Simulation summary

At the r2SCAN+rVV10 level, CeNa5Se4 (Immm) shows an E_above_hull of 55 meV per atom, an atomisation energy per atom of 3.56 eV per atom and a calculated density of 3.41 g cm⁻³. At the r²SCAN level, BVO (Pnna) shows an electron effective mass of 2.90 m0. At the r2SCAN+rVV10 level, Ce4PSe3 (Cmmm) shows a ΔHf of -2.08 eV per atom. At the r2SCAN+rVV10 level, CH10BN3 (I41/amd) shows a ΔHf of -0.22 eV per atom. At the r²SCAN level, Cs2CaSe2O6 (R-3m) shows a calculated band gap Eg of 4.94 eV. According to r²SCAN, Ca2V2O9 (C2/c) has a largest sphere-integrated spin magnetisation of 0.57 μB. According to r²SCAN, ZnCuSr (C2/m) has a bare Drude plasma energy of 4.29 eV, a minimum Drude plasma frequency over polarization directions of 2.82 eV, a lowest plasmon frequency of 10.41 eV, a LSPR quality factor −ε′/ε″ (λ = 633 nm) of 0.82, a solar absorptance of an opaque sample of 32 % and a visible light transmission (VLT) through a 10 nm film of 41 %. At the r2SCAN+U level, Ba2WF8 (C2/m) shows a band gap pressure coefficient of -6.3 meV/GPa, a calculated V(dE_g/dV) of 0.31 eV, a calculated slope of the minimum direct gap vs. ln(V/V0) of -0.19 eV, a d ln μ/d ln V of the magnetic moment μ of 0.02 and a modulus of hydrostatic compression of 49.0 GPa. According to r²SCAN, CaPtP2O8 (P-3) has a stiffness coefficient c15 of -5.4 GPa. According to r²SCAN, V3Sn (Pm-3n) has an intensity reflection coefficient at 450 nm of 53 %, an intensity reflection coefficient at 550 nm of 56 %, an intensity reflection coefficient at 633 nm of 53 % and an intensity reflection coefficient at 650 nm of 53 %. According to r²SCAN, ThMn12-type Fe12Y (I4/mmm) has a d ln μ/d ln V of the magnetic moment μ of 0.57 and a modulus of hydrostatic compression of 135 GPa. According to r2SCAN+U, KVH2P2O6 (Cmc21) has a b-axis hole effective mass of 2.1 m0 and a m*h,a of 2.6 m0.